Simulation summary

r²SCAN gives Sr₂Ni₃CuSi₂(0001) [P3m1] (terminated by Sr over Ni and, on the other side, terminated by Cu over Si) a γ_avg of 1.00 J/m2 and an average isotropic surface stress (positive = tensile) of 0.4 N/m.